Calculated properties

DFT-r2SCAN predicts that MnCo<sub>8</sub> (I4/mmm) has a wavelength at the reflectance minimum of 460 nm and a dip reflectivity R<sub>dip</sub> of 56 %.
DFT-HSE06 gives K<sub>3</sub>LiMg<sub>2</sub>Cl<sub>8</sub> (P-3m1) a calculated smallest valence-to-conduction band separation at the same k-point of 6.31 eV and a calculated E<sub>gap</sub> with SO coupling of 6.31 eV.
r2SCAN+rVV10 gives TlInThCl<sub>6</sub> (P-31c) a calculated lowest direct bandgap including spin-orbit interaction of 3.57 eV.
DFT-r2SCAN predicts that Zr3TiIn2 (Cmmm) has a σ<sub>abs</sub>/V for a small spherical nanoparticle in water at λ = 400–700 nm of 15 μm²/μm³ and a σ<sub>abs</sub>/V for a small spherical nanoparticle in water at λ = 700–1350 nm of 4.3 μm²/μm³.
r2SCAN+rVV10 predicts that Bi<sub>2</sub>OSe<sub>2</sub> (P4/nmm) has an energy separation ΔE to the next valence band of 0.00 eV.
r2SCAN+rVV10 predicts that Rb<sub>2</sub>YBiTe<sub>4</sub> (P2/m) has a minimum Y–Te interatomic distance of 3.11 angstrom, a minimum Bi–Te interatomic distance of 3.15 angstrom and a minimum Rb–Te interatomic distance of 3.61 angstrom.
r2SCAN+SOC gives NaCaAlSi<sub>2</sub>O<sub>7</sub> (Cmm2) a magnitude of the valence-band spin splitting of 1 meV and a spin splitting Δ<sub>CB</sub> of 0.00 meV.
r2SCAN+U gives K3Cr(AsO4)2 (P-3m1) a V<sub>zz</sub> at the Cr nucleus of -0.177 ×10²¹ V/m², a (V<sub>xx</sub> − V<sub>yy</sub>)/V<sub>zz</sub> at the Cr site of 0.24, a magnitude of C<sub>Q</sub>(Cr) of 0.641 MHz, a highest NQR transition frequency for Cr of 0.324 MHz, a V<sub>zz</sub> at the As nucleus of -9.22 ×10²¹ V/m² and a (V<sub>xx</sub> − V<sub>yy</sub>)/V<sub>zz</sub> at the As site of 0.00.
r2SCAN+U predicts that FePaSi<sub>2</sub>O<sub>8</sub> (I-4m2) has a VB1–VB2 splitting in the spin channel of the VBM of 0.00 eV.
DFT-r2SCAN predicts that Sr<sub>10</sub>Al<sub>4</sub>Si<sub>6</sub>O (Immm) has a real part of the dielectric function at 633 nm of 10 and an absorptive part ε<sub>2</sub> of the complex permittivity for 633 nm light of 13.
DFT-r2SCAN gives V<sub>7</sub>Ge (Pm-3) a V/N of 13.3 Å^3/atom.
DFT-r2SCAN gives BaScCo4P4 (P4/mmm) a magnitude of C<sub>Q</sub>(Sc) of 6.55 MHz, a highest NQR transition frequency for Sc of 1.40 MHz, a V<sub>zz</sub> at the Co nucleus of -1.60 ×10²¹ V/m², a (V<sub>xx</sub> − V<sub>yy</sub>)/V<sub>zz</sub> at the Co site of 0.77, a magnitude of C<sub>Q</sub>(Co) of 16.2 MHz and a highest NQR transition frequency for Co of 3.26 MHz.